## β-silicon nitride, Ag(i), charge -2, spin 1/2, about Cs symmetry, nucleus: Si with 4 N at 1.80 to 1.92 Å and 1 Si at 2.37 Å, with the most spin, mean of 2 alike
DD-PBE0 on HSE06 geometries results
remark: this charge is never the stable one; the isotropic part lacks core polarization
²⁹Si isotropic hf coupling (Axx + Ayy + Azz)/3: -148 MHz
anisotropic part b of the silicon-29 hyperfine interaction (where A∥ = a + 2b): -22.5 MHz

## silicon-I, Sb(Si)–Te(Si), charge 0, spin 1/2, about C3v symmetry, nucleus: Si with 4 Si at 2.35 to 2.36 Å, 5.72 Å from the atom with the most spin, mean of 6 alike
PBEsol on HSE06 geometries results
remark: the cell is far too small for this state; the isotropic part lacks core polarization
²⁹Si isotropic hf coupling (Axx + Ayy + Azz)/3: -21.3 MHz
anisotropic part b of the silicon-29 hyperfine interaction (where A∥ = a + 2b): -0.25 MHz

## 4H-silicon carbide [#186], Be(Si)–Sc(Si), 4H polytype, charge 0, spin 1/2, on the quasi-cubic site of Si and the quasi-cubic site of Si, about C1 symmetry, nucleus: Si with 4 C at 1.85 to 1.90 Å, 4.01 Å from the atom with the most spin, mean of 2 alike
r²SCAN on HSE06 geometries results
remark: the isotropic part lacks core polarization
²⁹Si isotropic hf coupling (Axx + Ayy + Azz)/3: -14.0 MHz
anisotropic part b of the silicon-29 hyperfine interaction (where A∥ = a + 2b): -1.54 MHz

## HfSiO4 (hafnium silicate) [#141], Ti(Hf)–V(O), charge -2, spin 1, about Cs symmetry, nucleus: Si with 3 O at 1.69 to 1.70 Å, 2.85 Å from the atom with the most spin
r²SCAN on HSE06 geometries results
remark: the isotropic part lacks core polarization
²⁹Si isotropic hf coupling (Axx + Ayy + Azz)/3: 45.8 MHz
anisotropic part b of the silicon-29 hyperfine interaction (where A∥ = a + 2b): 2.27 MHz